Calculated properties

compound	space group	method	result
CuNi4O8	R-3m	r2SCAN+U	volume per atom 10 A^3/atom
VCuO3	R32	GGA-PBE	density 1.05 g/cm3; cohesive energy per atom 5.39 eV per atom
Cr2MoC2	Cmcm	r²SCAN	calculated Eg 0.0 eV
LaRh2H4	I41/a	r²SCAN	heat of formation -0.4 eV per atom
HfIn2I6	P-31m	LDA	heat of formation -0.6 eV per atom
NiBa2TeO6	R-3m	r2SCAN+U	calculated smallest valence-to-conduction band separation at the same k-point 3.36 eV
LiWCl6	R3	r²SCAN	density 3.36 g/cm3; formation energy ΔEcp relative to the most competing phases 6 meV per atom; cohesive energy per atom 3.47 eV per atom
BiCaKI6	P312	vdW-DF-cx	density 4.19 g/cm3